Y6SeO12 (space group #148) by r2SCAN -> nearest neighbours (Se–O) 1.84 Å, nearest neighbours (Y–O) 2.17 Å
RbCaFe4As4 (rubidium calcium iron arsenide) (space group #123) by r2SCAN -> nearest neighbours (Fe–As) 2.41 Å, nearest neighbours (Ca–As) 3.20 Å, nearest neighbours (Rb–As) 3.56 Å
Y2CBr2 (space group #166) by r2SCAN+rVV10 -> nearest neighbours (Y–C) 2.54 Å, nearest neighbours (Y–Br) 2.89 Å
RhSbP (space group #14) by r2SCAN -> nearest neighbours (Rh–P) 2.34 Å, nearest neighbours (Sb–P) 2.56 Å
MgCdSi2As4 (space group #82) by r2SCAN -> nearest neighbours (Si–As) 2.36 Å, nearest neighbours (Mg–As) 2.61 Å, nearest neighbours (Cd–As) 2.66 Å
Ba4O3 (barium oxide) (space group #215) by r2SCAN+rVV10 -> nearest neighbours (Ba–O) 2.56 Å
Cu2ZnIn2S5 (space group Cm) by r2SCAN -> nearest neighbours (Cu–S) 2.29 Å, nearest neighbours (Zn–S) 2.29 Å, nearest neighbours (In–S) 2.46 Å
MgSb2O6 (space group P42/mnm) by r2SCAN -> nearest neighbours (Sb–O) 1.98 Å, nearest neighbours (Mg–O) 2.05 Å
TeSe2 (space group #164) by r2SCAN+rVV10 -> nearest neighbours (Te–Se) 2.82 Å
WMoSe4 (tungsten molybdenum selenide) (space group #187) by r2SCAN+rVV10 -> nearest neighbours (Mo–Se) 2.53 Å, nearest neighbours (W–Se) 2.53 Å
BiTeSe3 (space group P21/m) by r2SCAN+rVV10 -> nearest neighbours (Te–Se) 2.47 Å, nearest neighbours (Bi–Se) 2.87 Å
strontium nitride bromide (Sr2NBr) (space group #166) by r2SCAN -> nearest neighbours (Sr–N) 2.63 Å, nearest neighbours (Sr–Br) 3.26 Å
MgZnGeO4 (space group #91) by r2SCAN -> nearest neighbours (Ge–O) 1.86 Å, nearest neighbours (Zn–O) 1.96 Å, nearest neighbours (Mg–O) 2.03 Å
lithium calcium silicate (Li2CaSiO4) (space group #121) by r2SCAN -> nearest neighbours (Si–O) 1.64 Å, nearest neighbours (Li–O) 1.95 Å, nearest neighbours (Ca–O) 2.39 Å
SrNi2(PO4)2 (space group P-1) by r2SCAN+U -> nearest neighbours (P–O) 1.51 Å, nearest neighbours (Ni–O) 1.96 Å, nearest neighbours (Sr–O) 2.51 Å
CdSO4·H2O (space group #14) by r2SCAN -> nearest neighbours (H–O) 0.99 Å, nearest neighbours (S–O) 1.46 Å, nearest neighbours (Cd–O) 2.26 Å